InGaZnO4 in a low-density amorphous state at 5.53 g/cm³, In atom (with a share of the trapped electrons; neighbours O at 2.12, 2.21, 2.24 and 2.42 Å; nearest metal In at 2.77 Å; 4.03 Å from the defect) at interstitial H (charge -1; as a hydroxyl; nearest metals Zn at 2.4 Å, Zn at 2.4 Å, Ga at 2.5 Å, In at 2.9 Å and Ga at 2.9 Å) by DFT-r2SCAN (remark: a learned potential made the glass; metals trap two of the electrons, and in HSE06 such forms are almost never as stable as charge +1; includes a lasting rearrangement of the glass) → change in atomic-sphere s occupancy Δn_s (same atom, with the defect minus without) 0.17